Calculated properties

r²SCAN predicts that Li on C's site in Si2CN4 [Aea2] (remark: this charge state isn't settled) has a nearest-neighbor Li-N distance (charge state +3) of 2.08 Å, a lithium displacement from the lattice site in the +3 charge state of 3.17 Å, a nearest-neighbor Li-N distance (charge state +2) of 2.12 Å, a lithium displacement from the lattice site in the +2 charge state of 2.79 Å, a nearest-neighbor Li-N distance (charge state +1) of 2.13 Å and a lithium displacement from the lattice site in the +1 charge state of 2.76 Å.